Simulation summary

Calculations on the reaction [C2H3O2]* + Hf(NMe2)4 → NMe2* + [C2H3O2]Hf(NMe2)3* (Hf(NMe2)4 = tetrakis(dimethylamido)hafnium) at a full inhibitor layer of acetic acid (bound by AcOH → C2H3O2* + ½ H2; 6.7 per nm²) on clean (111) facet of Cu (1.48 nm² supercell) with r2SCAN+rVV10 (remark: not checked against measurements; a lower path may exist; from a constrained structure, not a true saddle) yield an apparent activation energy relative to the separated reactants of 2.17 eV and an activation energy from the adsorbed state of 2.75 eV.